DFT results

amorphous SiO2 with 4.1 OH/nm², methoxo(methyl)bis(methylcyclopentadienyl)hafnium adsorbed on a full inhibitor layer of bis(dimethylamino)dimethylsilane (bound by SiMe2(NMe2)2 + H* → SiC4H12N* + C2H7N; 2.1 per nm²), less one molecule per cell,, cell footprint 1.45 nm², gas pressure set to 10 Pa by transition-state theory on optB88-vdW//r²SCAN+rVV10 (remark: not checked against measurements; one patch of a glass that a learned potential made; the reference layer relaxed to a lower form; the slab has a lower form; with estimated vibrations) → log10 of the equilibrium site occupancy (fraction of sites) by the intact molecule at 250 °C, neglecting reactions -3.8